Computed values

* RbLi2F3 (space group I4/mmm), (100) surface, 9.6 Å film: r²SCAN+D3(BJ)-ATM calculated VBM–CBM gap 6.69 eV
* rhombohedral V$_2$CS (space group R$\bar{3}$m, no. 166), (11$\bar{2}$0) face, 4.6 Å film: HSE calculated VBM–CBM gap 0.00 eV
* Ir8Mg5CdSi2 (space group Amm2): GGA-PBEsol calculated VBM–CBM gap 0.00 eV
* Ba5Ca (space group P-62m): BEEF-vdW calculated VBM–CBM gap 0.00 eV
* Al4PAsSb2 (space group P3m1), (11-20) surface, 4.1 Å film: HSE calculated VBM–CBM gap 2.38 eV
* tetragonal CoPtCu$_2$ (space group P4mm, no. 99), (110) face, 7.5 Å film: HSE calculated VBM–CBM gap 0.00 eV
* rhombohedral ScVO$_3$ (space group R$\bar{3}$, no. 148): HISS calculated VBM–CBM gap 4.08 eV
* trigonal LaMnSbO$_6$ (space group P312, no. 149), (11$\bar{2}$0) face, 7.7 Å film: HISS calculated VBM–CBM gap 3.86 eV